## stannite-type Cu2HgSnS4, -3% uniaxial strain parallel to [100]
r2SCAN results
total energy per atom referenced to zero strain: 2.522 meV atom⁻¹
uniaxial normal stress (compression negative): -1.175 GPa

## GdCdAsO (P4/nmm, no. 129), -1.6% isotropic strain within the (001) plane
PET-OMat-S (machine-learned potential) results
total energy per atom referenced to zero strain: 4.574 meV atom⁻¹
mean in-plane normal stress in the tension-positive convention: -2.469 GPa

## Y2NiPdAs2 (Pmc2_1, no. 26), +0.8% uniaxial strain parallel to [010]
PET-OMAD-S (machine-learned potential) results
total energy per atom referenced to zero strain: 0.544 meV atom⁻¹
uniaxial normal stress (compression negative): 1.157 GPa

## In6P3AsSb2 (P3m1, no. 156), +1% uniaxial strain parallel to [0001]
PBEsol results
total energy per atom referenced to zero strain: 0.783 meV atom⁻¹
uniaxial normal stress (compression negative): 0.881 GPa

## Ba2ZnO3 (Immm, no. 71), -1% uniaxial strain parallel to [100]
PET-OMat-S (machine-learned potential) results
total energy per atom referenced to zero strain: 0.512 meV atom⁻¹
uniaxial normal stress (compression negative): -0.898 GPa

## VW4Ge3 (I4/mcm), +1.5% biaxial strain in the (001) plane, other dimensions held
SevenNet-0 (machine-learned potential) results
total energy per atom referenced to zero strain: 9.595 meV atom⁻¹
mean in-plane normal stress in the tension-positive convention: 6.451 GPa

## potassium tetratitanate (C2/m, no. 12), -2.4% uniaxial strain parallel to [010]
r2SCAN results
total energy per atom referenced to zero strain: 4.432 meV atom⁻¹
uniaxial normal stress (compression negative): -4.430 GPa

## Ca2Ni6Cu3Ag (Imm2, no. 44), +0.75% uniaxial strain parallel to [001]
MACE-MPA-0 (machine-learned potential) results
total energy per atom referenced to zero strain: 0.321 meV atom⁻¹
uniaxial normal stress (compression negative): 0.918 GPa

## MgHf4N5 (I4/m), +1.5% uniaxial strain along [001]
MACE-MPA-0 (machine-learned potential) results
total energy per atom referenced to zero strain: 2.772 meV atom⁻¹
uniaxial normal stress (compression negative): 5.111 GPa

## AlGa4NP4 (R3m, no. 160), -4.5% biaxial (0001) strain at constant perpendicular cell length
PBEsol results
total energy per atom referenced to zero strain: 58.80 meV atom⁻¹
mean in-plane normal stress in the tension-positive convention: -12.63 GPa

## AuCuBr6 (R-3, no. 148), -1% isotropic strain within the (0001) plane
PBEsol results
total energy per atom referenced to zero strain: 0.318 meV atom⁻¹
mean in-plane normal stress in the tension-positive convention: -0.169 GPa

## LaPtGa2 (Cmmm, no. 65), -4.5% isotropic strain within the (010) plane
PET-OMat-S (machine-learned potential) results
total energy per atom referenced to zero strain: 39.09 meV atom⁻¹
mean in-plane normal stress in the tension-positive convention: -5.330 GPa

## α-Ga4GeO8 (C2/m, no. 12), +3% uniaxial strain parallel to [010]
GFN1-xTB (tight binding) results
total energy per atom referenced to zero strain: 5.049 meV atom⁻¹
uniaxial normal stress (compression negative): 4.595 GPa

## ordered Mg0.5Zn0.5S0.875Se0.125 (P3m1, no. 156), +3% isotropic strain within the (10-10) plane
PBEsol results
total energy per atom referenced to zero strain: 12.15 meV atom⁻¹
mean in-plane normal stress in the tension-positive convention: 3.083 GPa

## Mg3P2 (C2/m), -2.4% biaxial strain in the (001) plane, other dimensions held
mBEEF results
total energy per atom referenced to zero strain: 12.27 meV atom⁻¹
mean in-plane normal stress in the tension-positive convention: -4.329 GPa

## Ru2Ni3Al3Si2 (Amm2, no. 38), +1% isotropic strain within the (001) plane
PET-MAD-S 1.6 (machine-learned potential) results
total energy per atom referenced to zero strain: 2.714 meV atom⁻¹
mean in-plane normal stress in the tension-positive convention: 3.472 GPa